DFT results

According to PBEsol on r2SCAN geometries, aluminum in place of an tantalum atom in amorphous Ta4N (averaged over sites) (remark: not checked against measurements; a learned potential made the glass; sites were chosen for an easy hop of the host's atom) has a binding energy with an adjacent tantalum vacancy, positive when binding is favorable of 0.03 eV.
At the RPBE level, a carbon atom occupying a sulfur lattice site next to a tungsten vacancy in tungstenite (WS2) (P6_3/mmc) (2H, lattice at experimental values, defect charge -2, symmetry C1) shows a ⟨d(C–S)⟩ over 2 S neighbors of the defect C of 1.804 angstrom.